First-principles data

- interstitial C defect in the near-interface region of a SiO2/4H-SiC(11-20) stack, 6.3 Å into the 4H-SiC from interface 2, bonded to 1 C + 2 Si at charge +2, bonded to 1 C + 3 Si at charge -2: HSE06 (remark: one site in one model; this method missed its lab check; includes rebonding) E_opt(+1 → 0) above E_V of 4H-SiC 2.15 eV, lattice relaxation energy following the vertical +1 → 0 transition 0.55 eV, E_opt(0 → +1) above E_V of 4H-SiC 1.03 eV, lattice relaxation energy following the vertical 0 → +1 transition 0.57 eV, ΔQ (+1/0) 10.0 amu^½ Å